Calculated properties

[r2SCAN+rVV10] lead(IV) sulfide (P-3m1): net magnetization = 0.00 Bohr magnetons per atom